| compound | symmetry | theory | average volume per atom [Å^3/atom] |
|---|---|---|---|
| NbRuSi | P-6m2 | HSE | 14.6 |
| ordered HgS0.25Se0.75 | R-3m | HSE | 22.9 |